First-principles data

When interstitial calcium in CaSr4O5 (space group I4/m, tetragonal) (optimal growth conditions for forming the defect) is calculated with r2SCAN with HSE06 band edges (remark: further charges may be stable), the defect formation enthalpy with the Fermi energy at midgap is 2.13 eV.

When BiTi (space group P63/mmc, hexagonal) is calculated with r2SCAN + SOC, the magnetocrystalline anisotropy energy per unit volume is 0.13 MJ/m³ and the E_MAE is 0.038 meV per magnetic atom.

When Imm2 Cu2GeTe3(101) on R-3m Ge4As2Te7(0001) is calculated with r2SCAN+rVV10 with HSE06 band edges (remark: this method failed a lab check: a barrier's change between two metals on one substrate), the n-type barrier height is 0.21 eV.

When the HfTe2(0001) [P-3m1]/TlI(010) [Cmcm] contact is calculated with r2SCAN+rVV10 with HSE06 band edges (remark: this method failed a lab check: a barrier's change between two metals on one substrate), the n-type barrier height is 1.66 eV.

We ran r2SCAN meta-GGA on In4Mn4Se5S5 (space group Cm, monoclinic) and found that its Curie point T_c is 66 K, its mean-field critical temperature is 125 K, its θ_CW is -205 K and its magnon bandwidth is 13 meV.

We ran r2SCAN + SOC on Fe3MnSc2 (space group P63/mmc, hexagonal) and found that its m_orb(Mn) for M ∥ c is 0.002 μB, its m_orb(Fe) for M ∥ c is 0.050 μB, its Mn orbital moment for magnetization along the a axis is 0.008 μB and its Fe orbital moment for magnetization along the a axis is 0.042 μB.

We ran r2SCAN+U on CrSO4·3H2O (space group Cc, monoclinic) and found that its r.m.s. amplitude of vibration of chromium parallel to the a axis at 298 K is 0.106 Å, its b-axis RMS displacement of Cr at 298 K is 0.121 Å, its u_rms of Cr along c at 298 K is 0.098 Å, its r.m.s. amplitude of vibration of hydrogen parallel to the a axis at 298 K is 0.180 Å, its b-axis RMS displacement of H at 298 K is 0.199 Å and its u_rms of H along c at 298 K is 0.163 Å.

When negative charge carriers (e⁻) in Y2S3O12 (space group R-3c, rhombohedral) is calculated with HSE06 + SOC (remark: The electrons are so heavy that they may hop rather than move in bands, which the calculation assumes), the Seebeck coefficient at 600 K and a carrier concentration of 1e+18 cm⁻³ is -787 μV/K, the Seebeck coefficient at 600 K and a carrier concentration of 1e+19 cm⁻³ is -589 μV/K, the Seebeck coefficient at 600 K and a carrier concentration of 1e+20 cm⁻³ is -392 μV/K and the Seebeck coefficient at 600 K and a carrier concentration of 1e+21 cm⁻³ is -207 μV/K.